In experiments on CdSiAs2 (I-42d), the formation enthalpy is -74.5 kJ/mol, or -0.193 eV/atom. SOGGA gives chalcopyrite CdSiAs2 [I-42d] a formation energy of -0.07 eV/atom.
optPBE-vdW predicts that RhGe2 [Pnnm] has a calculated band gap of 0.00 eV.
r²SCAN+rVV10 predicts that CaSnO3 [Imma] (remark: doubtful: it includes the strain energy of another functional's geometry) has an energy relative to the R-3 structure of 10.04 meV/atom.
MS0 predicts that Ca3W2N6 [I4/mmm] (remark: doubtful: it includes the strain energy of another functional's geometry) has a formation energy of -0.91 eV/atom.
DFT (PBEsol) gives ZrPS [P4/nmm] a phonon-limited resistivity at 300 K of 31.6 μΩ cm.
DFT (PBEsol) gives Ba2InTaO6 [Fm-3m] a calculated smallest direct gap of 4.314 eV.
HSE06 hybrid DFT gives ordered Sr0.5Ca1.5Pb3Ga [R3m] (remark: doubtful) a density of states within about 0.4 eV of the Fermi level of 0.438 states/eV per atom.
r2SCAN meta-GGA gives Zr2Al [I4/mcm] (on the lattice of Zr2Si) a density of states within about 0.2 eV of the Fermi level of 0.926 states/eV per atom, a Drude plasma energy (mean over directions) of 3.931 eV, a Drude plasma energy (in the basal plane) of 3.572 eV, a Drude plasma energy (along c) of 4.564 eV, a resistivity times mean free path, ρλ (mean over directions) of 12.53 10⁻¹⁶ Ω m² and a resistivity times mean free path, ρλ (in the basal plane) of 15.07 10⁻¹⁶ Ω m².
PBEsol+DMFT gives C15 TaV2 [Fd-3m] a largest lasting moment of a d shell in the paramagnet of 0.229 μB, a largest instantaneous moment of a d shell of 1.869 μB and a mass enhancement of the quasiparticles of 1.165.
rVV10 gives Ir4Se3SF4 [R3m] a volume of 17.5 Å³/atom.
r2SCAN meta-GGA gives MgY3C [Pm-3m] (+3% uniaxial strain parallel to [110]) (remark: without LO-TO splitting) a highest zone-center phonon frequency of 319 cm-1.
HSE06 hybrid DFT gives Nd2BiO2 [I4/mmm] a volume of 22.9 Å³/atom.
DFT (PBEsol) gives ZrTiWSi6 [P2] a formation energy of -0.57 eV/atom.
r²SCAN+D3(BJ)-ATM predicts that Rb4RuO4 [C2/m] (shear strain of +2.25% between the [100] and [010] directions) has a largest spin moment on one atom of 1.125 μB, an energy relative to the unstrained cell of 0.289 meV/atom and a shear stress of 0.197 GPa.
DFT (PBEsol) predicts that Ag9Pt [P4/mmm] has a lowest optical phonon at the zone centre (negative if imaginary) of 32.75 cm⁻¹.
PET-MAD-S 1.6 (machine-learned potential) predicts that ordered Zn0.2Cd0.8S0.4Te0.6 [R3m] has a lowest optical phonon at the zone centre (negative if imaginary) of 22.63 cm⁻¹, a mean lattice thermal conductivity at 300 K of 2.909 W/(m K), a lattice thermal conductivity across the c axis at 300 K of 3.318 W/(m K) and a mean lattice thermal conductivity at 300 K with a single isotope of each element of 2.951 W/(m K).